Calculations on Hf3CSb [Cmcm] with r²SCAN yield a Hf 5d PDOS at EF (states/eV/Hf atom) of 0.55, a C 2p PDOS at EF (states/eV/C atom) of 0.080, a Sb 5s PDOS at EF (states/eV/Sb atom) of 0.011 and a Sb 5p PDOS at EF (states/eV/Sb atom) of 0.11.
With r²SCAN, we obtain for Pd6Pt5Cu [No. 65] a Pd 4d PDOS at EF (states/eV/Pd atom) of 1.57, a Pt 5d PDOS at EF (states/eV/Pt atom) of 1.67 and a Cu 3d PDOS at EF (states/eV/Cu atom) of 0.69.
Calculations on Mo4Fe2N [Fd-3m] with r²SCAN yield a Mo 4d PDOS at EF (states/eV/Mo atom) of 0.77, a Fe 3d PDOS at EF (states/eV/Fe atom) of 0.76 and a N 2p PDOS at EF (states/eV/N atom) of 0.14.
Calculations on LaGa6 [No. 125] with r²SCAN yield a La 5d PDOS at EF (states/eV/La atom) of 0.31, a La 4f PDOS at EF (states/eV/La atom) of 0.071, a Ga 4s PDOS at EF (states/eV/Ga atom) of 0.031 and a Ga 4p PDOS at EF (states/eV/Ga atom) of 0.097.
With r²SCAN, we obtain for TiTaB4 [No. 191] a Ti 3d PDOS at EF (states/eV/Ti atom) of 0.59, a Ta 5d PDOS at EF (states/eV/Ta atom) of 0.46 and a B 2p PDOS at EF (states/eV/B atom) of 0.066.
With r²SCAN, we obtain for HoGa2 [No. 191] a Ho 5d PDOS at EF (states/eV/Ho atom) of 0.67, a Ga 4s PDOS at EF (states/eV/Ga atom) of 0.012 and a Ga 4p PDOS at EF (states/eV/Ga atom) of 0.16.
Calculations on ScPd2ZnAl2 [No. 164] with r²SCAN yield a Sc 3d PDOS at EF (states/eV/Sc atom) of 1.01, a Pd 4d PDOS at EF (states/eV/Pd atom) of 0.16, a Zn 3d PDOS at EF (states/eV/Zn atom) of 0.014 and an Al 3p PDOS at EF (states/eV/Al atom) of 0.36.
Calculations on LiMgPdSn-type MnFeCoGe with r²SCAN yield a Mn 3d PDOS at EF (states/eV/Mn atom) of 1.29, a Fe 3d PDOS at EF (states/eV/Fe atom) of 0.64, a Co 3d PDOS at EF (states/eV/Co atom) of 0.97, a Ge 4s PDOS at EF (states/eV/Ge atom) of 0.038 and a Ge 4p PDOS at EF (states/eV/Ge atom) of 0.23.
Calculations on BaAu2In [No. 166] with r²SCAN yield a Ba 5d PDOS at EF (states/eV/Ba atom) of 0.50, an Au 5d PDOS at EF (states/eV/Au atom) of 0.082, an In 5s PDOS at EF (states/eV/In atom) of 0.061 and an In 5p PDOS at EF (states/eV/In atom) of 0.88.
Calculations on Ba2FeTiO6 [No. 156] with r²SCAN+U yield a Ba 5d PDOS at EF (states/eV/Ba atom) of 0.020, a Fe 3d PDOS at EF (states/eV/Fe atom) of 0.27, a Ti 3d PDOS at EF (states/eV/Ti atom) of 0.051 and an O 2p PDOS at EF (states/eV/O atom) of 0.21.
With r²SCAN, we obtain for La6Co2In [C2/m] a La 5d PDOS at EF (states/eV/La atom) of 0.58, a La 4f PDOS at EF (states/eV/La atom) of 0.081, a Co 3d PDOS at EF (states/eV/Co atom) of 0.39, an In 5s PDOS at EF (states/eV/In atom) of 0.019 and an In 5p PDOS at EF (states/eV/In atom) of 0.53.
With r²SCAN, we obtain for Y5RhIr4 [No. 123] an Y 4d PDOS at EF (states/eV/Y atom) of 0.14, a Rh 4d PDOS at EF (states/eV/Rh atom) of 0.27 and an Ir 5d PDOS at EF (states/eV/Ir atom) of 0.30.
Calculations on La4Ni2InGe4 [No. 12] with r²SCAN yield a La 5d PDOS at EF (states/eV/La atom) of 0.46, a La 4f PDOS at EF (states/eV/La atom) of 0.059, a Ni 3d PDOS at EF (states/eV/Ni atom) of 0.51, an In 5s PDOS at EF (states/eV/In atom) of 0.013, an In 5p PDOS at EF (states/eV/In atom) of 0.29 and a Ge 4s PDOS at EF (states/eV/Ge atom) of 0.014.
Calculations on Pt3Zn5 [No. 65] with r²SCAN yield a Pt 5d PDOS at EF (states/eV/Pt atom) of 0.16 and a Zn 3d PDOS at EF (states/eV/Zn atom) of 0.006.
Calculations on NaCu4As2 [No. 166] with r²SCAN yield a Cu 3d PDOS at EF (states/eV/Cu atom) of 0.17, an As 4s PDOS at EF (states/eV/As atom) of 0.018 and an As 4p PDOS at EF (states/eV/As atom) of 0.53.
Calculations on HfZrIn2 [No. 65] with r²SCAN yield a Hf 5d PDOS at EF (states/eV/Hf atom) of 0.83, a Zr 4d PDOS at EF (states/eV/Zr atom) of 0.88, an In 5s PDOS at EF (states/eV/In atom) of 0.023 and an In 5p PDOS at EF (states/eV/In atom) of 0.17.